Simulation summary

compound, case, functional, remark, log10 of the uptake rate on oxidised W over that on SiO2 (150 °C), log10 of the uptake rate on oxidised W over that on SiO2 (250 °C), log10 of the uptake rate on oxidised W over that on SiO2 (350 °C)
"OH-terminated amorphous WO3 (4.1 groups/nm², a model for natively oxidized W) compared to OH-terminated amorphous SiO2 (4.1 groups/nm²)", "initial uptake of (cyclopentadienyl)trimethoxohafnium with no inhibitor, at 10 Pa precursor", transition-state theory on HSE06-D3(BJ)//r2SCAN+rVV10 (no better than guessing on published processes), "r2SCAN+rVV10 missed its lab check on sticking probabilities; first steps on ideal surfaces, not a film's selectivity; one patch of a glass that a learned potential made; the slab has a lower form; this approach missed its lab check on selectivity; uptake on oxidised W may be too high", 0.0, 0.0, 0.4